First-principles data

Q: What does r2SCAN give for Mn_Cu at the (111) extrinsic stacking fault in Cu (Fm-3m)?
A: The local magnetic moment on Mn in the site adjacent to the fault plane is 3.87 μ_B and the m_Mn away from the fault (bulk-like site) is 3.86 μ_B.